Task: estimate the r²SCAN result for ScTi$_{2}$O$_{4}$ in I4/mmm.
Answer: magnetic moment 0.0 μB per atom

Q: What does GGA-PBE give for AcAlSi in P$\bar{6}$m2?
A: The volume is 25 Å³ per atom.